{"compound": "Co diffusion along the (11-21)[1-100] symmetric tilt grain boundary in hcp Ru", "method": "RPBE", "remark": "the same calculation in r2SCAN missed its lab check", "segregation energy from the energetically most favorable site in bulk ruthenium (negative if exothermic) [eV]": -0.24}